| crystal | symmetry | method | remark | formation energy from the elements [eV per atom] |
|---|---|---|---|---|
| CeTeH | P6_3/mmc | MACE-MPA-0 (machine-learned potential) | - | -1.13 |
| sodium rubidium bismuth sulfide NaRbBi2S4 | C2 | PET-OMAD-S (machine-learned potential) | - | -0.71 |
| SrPtZn intermetallic | P-6m2 | HSE06 hybrid DFT | doubtful: it includes the strain energy of another functional's geometry | -0.74 |
| ordered AlP0.5As0.5 | R-3m | r2SCAN meta-GGA | - | -0.32 |